{"formula": "Sc3AlN4", "sg": "C2/m, No. 12", "xc": "r2SCAN", "theoretical band gap [eV]": 0.70}
{"formula": "PtPdSi2", "sg": "Pmn2_1, No. 31", "case": "(001) plane strained biaxially by +1.6%", "xc": "r2SCAN+rVV10", "theoretical band gap [eV]": 0.00}
{"formula": "HfTi3Si4", "sg": "Pmmm, No. 47", "case": "(010) plane strained biaxially by +1%", "xc": "PBEsol", "theoretical band gap [eV]": 0.00}
{"formula": "ScPb2TaO6", "sg": "Pmm2, No. 25", "case": "[001] axis strained uniaxially by -1%", "xc": "PBEsol", "theoretical band gap [eV]": 2.39}
{"formula": "InSnPBr", "sg": "R3m, No. 160", "xc": "rVV10", "theoretical band gap [eV]": 0.00}
{"formula": "In2SbAsSe3Te3", "case": "two-dimensional (2D) nanosheet", "xc": "HSEsol", "theoretical band gap [eV]": 0.88}
{"formula": "high quartz (SiO2)", "xc": "PBE0", "theoretical band gap [eV]": 8.17, "experimental value": "SiO2 (phase not stated): band gap = 9.0 eV (indirect)"}
{"formula": "alpha-Ta2C", "sg": "P-3m1, No. 164", "case": "biaxially strained by +2% in the (0001) plane, cell otherwise fixed", "xc": "PBEsol", "theoretical band gap [eV]": 0.00, "experimental value": "unstrained Ta2C (P-3m1): band gap = 0 eV (a metal, no gap)"}
{"formula": "Zn2SnHfO6", "sg": "R3, No. 146", "xc": "HSE06@PBE", "theoretical band gap [eV]": 4.54}
{"formula": "C40 CrSi2", "xc": "PBE", "theoretical band gap [eV]": 0.34, "experimental value": "band gap = 0.35 eV (C40, single crystal)"}
{"formula": "VZrGe2", "sg": "Cmmm", "case": "at 5 GPa", "xc": "r2SCAN", "theoretical band gap [eV]": 0.00}
{"formula": "ZrMoN2", "sg": "P6_3/mmc, No. 194", "case": "4 GPa", "xc": "revPBE+SOC", "theoretical band gap [eV]": 0.00}
{"formula": "Ti2ZrMoS8", "sg": "C2/m", "xc": "PBE", "theoretical band gap [eV]": 0.00}
{"formula": "rock-salt HgS", "case": "8 GPa", "xc": "PBEsol+D3(BJ)+SOC", "theoretical band gap [eV]": 0.00, "experimental value": "HgS (α (cinnabar, hexagonal), P3121) at ambient pressure: band gap = 2.0 eV"}
{"formula": "ZrTi3NbN5", "sg": "I4mm, No. 107", "case": "biaxially strained by +3% in the (001) plane, cell otherwise fixed", "xc": "LDA", "theoretical band gap [eV]": 0.00}
{"formula": "Pb3S2Se", "sg": "P-3m1, No. 164", "case": "(0001) plane strained biaxially by -2%", "xc": "WC", "theoretical band gap [eV]": 0.00}
{"formula": "ZnSnN2", "sg": "R3m, No. 160", "xc": "HSE06", "theoretical band gap [eV]": 0.00}
{"formula": "zinc-blende ZnSe", "case": "uniaxial [111] strain of +2%, laterally clamped", "xc": "RPBE", "theoretical band gap [eV]": 1.06, "experimental value": "unstrained ZnSe (F-43m): band gap = 2.6 eV (300 K)"}
{"formula": "RbKAs2F12", "sg": "P-1, No. 2", "xc": "PBEsol", "theoretical band gap [eV]": 5.33}
{"formula": "rhombohedral WS2", "case": "[0001] axis strained uniaxially by +1%", "xc": "LDA", "theoretical band gap [eV]": 0.91, "experimental value": "unstrained WS2 (3R, R3m): optical gap = 2.07 eV"}
{"formula": "Ta3Nb5N8", "sg": "Imm2, No. 44", "case": "[001] axis strained uniaxially by -2.4%", "xc": "PBE", "theoretical band gap [eV]": 0.00}
{"formula": "CdZn2S3", "sg": "Imm2", "case": "+1% biaxial strain in the (100) plane", "xc": "HSE06@PBE", "theoretical band gap [eV]": 2.45}
{"formula": "TaNb2WRu2", "sg": "P4mm, No. 99", "xc": "r2SCAN", "theoretical band gap [eV]": 0.00}
{"formula": "AgAl3", "sg": "P-6m2, No. 187", "xc": "LDA", "theoretical band gap [eV]": 0.00}
{"formula": "WNbS3Se", "case": "two-dimensional (2D) nanosheet", "xc": "PBE", "theoretical band gap [eV]": 0.00}
{"formula": "GaAlAs2", "sg": "P3m1", "case": "+3.6% biaxial strain in the (0001) plane, other dimensions held", "xc": "GW (G0W0 from PBEsol)", "theoretical band gap [eV]": 1.17}
{"formula": "SrHfSb2Se2", "sg": "P4mm, No. 99", "case": "at the lattice parameters of SrHfSb2Te2", "xc": "PBEsol", "theoretical band gap [eV]": 0.00}
{"formula": "SnGeO4", "sg": "Pmn21", "case": "+1.5% uniaxial strain along [100]", "xc": "HSEsol", "theoretical band gap [eV]": 2.28}
{"formula": "Ru5Rh", "sg": "Pmm2, No. 25", "case": "uniaxial [100] strain of +4.5%, laterally clamped", "xc": "PBE", "theoretical band gap [eV]": 0.00}
{"formula": "SnGeHf2O8", "sg": "Cmm2, No. 35", "xc": "HSEsol", "theoretical band gap [eV]": 3.90}
{"formula": "Mn2Ni5", "sg": "Immm, No. 71", "xc": "optB88-vdW", "theoretical band gap [eV]": 0.00}
{"formula": "TiSi2O6", "sg": "C2, No. 5", "case": "(001) plane strained biaxially by -3%", "xc": "PBE", "theoretical band gap [eV]": 4.30}